DFT results

When the surface step Ti(NH2)F3* + H* → Ti(NH2)F2* + HF* on the N/Ti-terminated (100) face of TiN is calculated with rev-vdW-DF2 (remark: freeing the products takes more than this barrier; a reactant or product has no intact minimum), the breaking Ti-F bond distance at the TS is 4.37 Å, the F-H bond length in the transition state (forming bond) is 0.99 Å, the ν‡ (magnitude of the imaginary frequency, fixed slab) is 45 cm⁻¹, the transition-state net Bader charge of the adsorbate is -0.33 e and the change in forward activation energy on including zero-point energy is 0.06 eV.